DFT results

PET-OMAD-S (machine-learned potential) run on N₄Ti₃W (P3̄m1, no. 164) finished: lowest q = 0 optical phonon frequency ν_opt (minus sign if imaginary) = 111.6 1/cm